Calculated properties

Formula, Symmetry, Case, Method, Remark, Surface formation energy [J m⁻²]
(1 1 0)-oriented epsilon-Ti2N surface, P4_2/mnm, 13.9 Å film, DFT-HSE06, doubtful: it includes the strain energy of another functional's geometry, 2.62